Task: estimate the r2SCAN+rVV10 result for HfTeSe4 (P2/m).
Answer: volume 26.8 Å³/atom

Task: estimate the rev-vdW-DF2 result for ordered Ge0.0625Si0.9375F4 (P-43m).
Answer: computed bandgap 6.72 eV

Task: estimate the r2SCAN+rVV10 result for Cs15NaTa8I48 (Cm).
Answer: D_calc 5.26 g/cc, decomposition energy (negative if stable) 10 meV per atom and cohesive energy of the solid 3.18 eV/atom

Task: estimate the DFT-r2SCAN result for Y6SbS4 (C2/m).
Answer: ΔEf -1.87 eV/atom

Q: What does DFT-r2SCAN give for a dilute P solute in Ti2SiN (P63/mmc)?
A: The ΔH_sol(P on N site) is 0.90 eV, the N-site substitutional solution enthalpy of P at solute saturation is 2.33 eV and the P_N defect relaxation volume ΔV_rel is 12.8 Å³.

Q: What does DFT-r2SCAN give for Na2Pt3Sb (R-3m)?
A: The ΔEf is -0.52 eV/atom.

Q: What does the study of a defect (r2SCAN, against HSE06's band edges) give for interstitial Co (Co_i) in Y3BiO6 (R-3)?
A: The E_form (mid-gap Fermi level, growth conditions favoring the defect) is 2.82 eV and the ΔEf of the interstitial (EF at mid-gap, μ of the pure element) is 2.58 eV.

Q: What does DFT-r2SCAN give for the (010) surface of CaPb16Zn3Ti4Nb8O48 (Cm) (remark: perhaps lowered by a distortion)?
A: The surface formation energy is 0.74 J m-2.